Formula & Case & Functional & Remark & Reaction energy at infinite separation of the adsorbed species [eV] \\
\hline
the reaction HCOOH* → COOH* + H* on Ru(0001) precovered with 1.3 PhEt per nm² & 1.59 nm² cell, PhEt: ethylbenzene & rev-vdW-DF2 & not checked against measurements & -1.09 \\
N$_{2}$H$_{4}$* → NH$_{2}$NH* + H* on Mo(110) already carrying 10.7 × 10¹⁴ O adatoms/cm² & supercell area of 1.12 nm² & r2SCAN+rVV10//rev-vdW-DF2 & not checked against measurements; the layer rearranges into a lower form than its reference; the layer has a lower arrangement that the search missed & -0.83 \\